DFT results

β-Si3N4 in P63/m, Y on Si's site, charge -2, spin 1/2, about Cs symmetry, nucleus: N with 2 Si at 1.62 to 1.65 Å and 1 Y at 2.11 Å, 2.11 Å from the atom with the most spin, mean of 2 alike
functional: PBEsol on HSE06 geometries
remark: this charge is never the stable one
isotropic ¹⁴N hfcc: 8.43 MHz
b(¹⁴N) in A∥ = a + 2b: 0.95 MHz
spin-up minus spin-down electron count in the atom's Voronoi cell: 0.035 electrons

w-aluminum nitride, (H_{i} + N_{i}) complex, charge +1, spin 1/2, about C1 symmetry, nucleus: N with 4 Al at 1.85 to 1.90 Å, 2.77 Å from the atom with the most spin
functional: PBEsol on HSE06 geometries
isotropic ¹⁴N hfcc: 3.73 MHz
b(¹⁴N) in A∥ = a + 2b: 1.63 MHz
¹⁴N quadrupole coupling constant e²qQ/h: -0.40 MHz
spin-up minus spin-down electron count in the atom's Voronoi cell: 0.029 electrons

wurtzite gallium(III) nitride, Ga_{N} defect, charge +3, spin 1/2, about Cs symmetry, nucleus: N with 4 Ga at 1.89 to 1.97 Å, 4.21 Å from the atom with the most spin
functional: DD-PBE0 on HSE06 geometries
remark: this charge is never the stable one
isotropic ¹⁴N hfcc: 3.54 MHz
b(¹⁴N) in A∥ = a + 2b: 0.75 MHz
¹⁴N quadrupole coupling constant e²qQ/h: 0.55 MHz
spin-up minus spin-down electron count in the atom's Voronoi cell: 0.015 electrons

sinoite (disilicon dinitride oxide), V_{N} defect, charge -2, spin 1/2, about C1 symmetry, nucleus: N with 3 Si at 1.68 to 1.88 Å, 1.88 Å from the atom with the most spin
functional: DD-PBE0 on HSE06 geometries
isotropic ¹⁴N hfcc: 39.7 MHz
b(¹⁴N) in A∥ = a + 2b: 1.74 MHz
¹⁴N quadrupole coupling constant e²qQ/h: -1.95 MHz
spin-up minus spin-down electron count in the atom's Voronoi cell: 0.050 electrons